[one-shot HSE06 on r2SCAN+rVV10 orbitals and geometries] a free-standing (001) film of 6 cation layers cut from polar orthorhombic (Pca21) ZrO2, polar axis c, with 2 × (OH⁻ added on the positive face and H⁺ added on the negative face) per 27 Å² cell, faces named by its polarization as cut (remark: not checked against measurements; the film left that phase as it relaxed, and what it became depends on the search; sensitive to the arrangement of H; the k-mesh can miss a band edge): IP of the P+ surface = 7.92 eV, E_vac − E_VBM at the negative polar surface = 7.92 eV, χ (P⁺ surface) = 2.46 eV, electron affinity of the negative polar surface = 2.46 eV, calculated VBM–CBM gap (counting any surface states) = 5.46 eV
[r2SCAN+rVV10] a free-standing (-111) film of 5 cation layers cut from monoclinic (P21/c) HfO2, with 3 H2O taken up on each face per 44 Å² cell (remark: the same calculation in HSE06 missed its lab check; sensitive to the arrangement of H; the k-mesh can miss a band edge): ionisation potential from the bulk valence band maximum averaged over the two faces = 6.08 eV